Calculated properties

Task: estimate the BEEF-vdW result for IrAg2CuAl4 (space group P3m1) (+1.5% biaxial strain in the (0001) plane).
Answer: V/N 17 Å³/atom